DFT results

| Compound | Case | Method | Remark | Frozen-atom removal energy (to take neutral SiF2 far away with every atom frozen) [eV] |
|---|---|---|---|---|
| pristine Si(100) in the p(2×2) buckled-dimer reconstruction after an uptake of 10.2 F atoms nm⁻² | recoil ejection of SiF2 from the surface, kick along the outward normal to the group SiF2 as a whole, which has 2 Si-Si bonds to the surface and whose Si lies 1.49 Å below the highest atom, 1.18 nm² cell at 0 K | PBEsol on r2SCAN geometries | the same calculation in r2SCAN missed its lab check on differences between elements' cohesive energies | 3.25 |